According to rev-vdW-DF2//r²SCAN+rVV10, tricarbonyl(trimethylenemethane)ruthenium adsorbed on a full inhibitor layer of acetic acid (bound by AcOH + NH2* → C2H3O2* + NH3; 4.3 per nm²), less one molecule per cell, on a-Si3N4 slab terminated by NH2 (4.3 nm⁻²) and NH (4.3 nm⁻²) (1.16 nm² supercell) (remark: not checked against measurements; one patch of a glass that a learned potential made; the slab has a lower form) has an E_ads of the molecule (negative = bound) of -0.54 eV.